DFT results

vdW-DF-cx run on Al6As4InSb3 in #12, external pressure of 4 GPa finished: density of states within about 0.4 eV of the Fermi level = 0.357 states/eV per atom